With hybrid DFT (HSE06), we obtain for an Al_Zn-Cu_Zn pair in wurtzite ZnO [P6_3mc, No. 186] (charge +1, spin 1/2, about Cs symmetry, nucleus: Cu with 4 O at 1.92 to 2.18 Å, part of the defect and with the most spin) (remark: transition-metal guests' couplings missed their lab check; much of the isotropic part may be the PAW potential's error; the orbital term is left out, and may be large) an isotropic ⁶³Cu HFCC of -244 MHz.

Calculations on gaseous CClBr2 (name: dibromochloromethyl radical) with binary-encounter-Bethe (BEB) theory on Hartree-Fock orbitals with an ωB97M-V threshold (remark: this method missed its lab check) yield a maximum total ionisation cross section by electron impact of 12.3 Å².